First-principles data

At the PBEsol level, Si: silicon with 2 B and 1 N added, and 2 Si removed, in charge state −1, structure 0fd431 shows an energy from the start of 0.03 eV. According to PBEsol, HfO2: the (−111) surface of monoclinic HfO2 with 2 F and 2 H added, and 1 O removed, structure 748ee1 has an energy from the start of -2.32 eV.